Calculated properties

Compound & Space group & Functional & Remark & net magnetization [μB/atom] \\
\hline
CuCr2TeSe2Cl & P4_1 & r2SCAN meta-GGA & - & 0.9 \\
Y2CoIn8 & P4/mmm & r2SCAN meta-GGA & - & 0.0 \\
TaNbS & P4/nmm & r2SCAN meta-GGA & - & 0.0 \\
Cr2VF6 & P2_1/c & r2SCAN+U & - & 1.2 \\
Nd2O2Se & P-3m1 & DFT (PBE) & 4f moments left out & 0.0 \\
inverse spinel FeGa2O4 & Imma & r2SCAN+U & - & 0.0 \\
Cs3CoFeO5 & Pm & r2SCAN+U & - & 0.0 \\
Ra2MnSiO6 & P2_1 & r2SCAN+U & - & 0.0 \\
KLi2P & R-3m & r2SCAN+rVV10 & - & 0.0 \\
Cs2CdTe2 & Cmc2_1 & DFT (PBE) & - & 0.0 \\
LaAc3Fe4O12 & R-3c & r2SCAN+U & - & 0.0 \\
Li2FeF4 & P21/c & r2SCAN+U & - & 0.0 \\
Mn2Bi3 & Ibam & r2SCAN meta-GGA & - & 1.4 \\
RbYS4 & P4/nbm & r2SCAN+rVV10 & - & 0.0 \\
CsSm2CuSe4 & Cmcm & r2SCAN meta-GGA & 4f moments left out & 0.0 \\
LaH3 & P6_3cm & r2SCAN meta-GGA & - & 0.0 \\
RbPrO2 & R-3m & r2SCAN meta-GGA & 4f moments left out & 0.0 \\
Tl2HfSe3 & P2_1/m & r2SCAN+rVV10 & - & 0.0 \\
YPtSi & Pnma & DFT (PBEsol) & - & 0.0 \\
Be4TeO7 & F-43m & r2SCAN meta-GGA & - & 0.0 \\
ScTiGe & I4/mmm & DFT (PBE) & - & 0.0 \\
WRu2Be & Fm-3m & r2SCAN meta-GGA & - & 0.0 \\
Cs6Fe2O5 & Cm & r2SCAN+rVV10 & - & 0.0 \\
K3PdH5 & P4/mbm & r2SCAN meta-GGA & - & 0.0 \\